Calculated properties

Formula, Case, Method, Remark, Result
amorphous Al2O3 bearing 7.2 OH groups per square nanometer, "C atom (in C12H31N4W; bonded to N and 3 C; one of 2 alike) of reacted W(NtBu)2(NMe2)2 (turned into C12H31N4W (with H from the slab, on O)), areal coverage of 0.45 per square nanometer", r2SCAN+rVV10, "one small patch, and a learned potential made the glass; the surface is metastable, as it has a lower form; other products may be lower", r(C-N) 1.44 Å; C–C bond length 1.53 Å; vertical position with respect to the top non-H surface atom prior to adsorption 3.5 Å
monoclinic (P21/c) ZrO2 with Al on 6.25% of the cation sites and Ta on 6.25% of the cation sites, "clamped to the polar phase's (001) plane at 0% biaxial strain, in its own lowest orientation, one quasi-random Zr28Al2Ta2O64 cell", DFT (r2SCAN), not checked against measurements, "εr^S (static, mean) 20.9; strain-clamped static relative permittivity normal to the film, longest cell axis out of plane and unique twofold axis in plane 17.2; direction-averaged optical permittivity 4.86; smallest principal static relative permittivity, strain-clamped 17.0; middle eigenvalue of the static dielectric tensor at fixed strain 22.5; largest eigenvalue of the static dielectric tensor at fixed strain 23.1"
the gas-phase dissociative electron attachment e⁻ + NbO2F → NbOF + O⁻, -, r2SCAN-D4//ωB97X-D3(BJ), not checked against measurements, 0 K thermochemical threshold energy 5.37 eV
gas-phase dissociation MoCp(CO)3 → MoCp(CO)2 + CO, -, r2SCAN-D4//ωB97X-D3(BJ), not checked against measurements, bond cleavage energy at 0 K 2.29 eV